Calculated properties

DFT-HSE06 gives the Ba2GeS10Sb4 (101) surface [P42/mbc] (outermost layer half a layer of Ba, subsurface half a layer of S, half a layer of Ba and SbS, from the bulk band edges) an electron affinity of 3.14 eV.